DFT results

- amorphous InGaZnO4 of low density (5.24 g/cm³), O atom (bonded to 1 In and 2 Ga at 1.82 to 2.14 Å), defect-free, quenched sample 1: r²SCAN (remark: such values missed their lab check; a learned potential made the glass) quadrupole coupling C_Q of ¹⁷O 5.13 MHz, field-gradient asymmetry η 0.67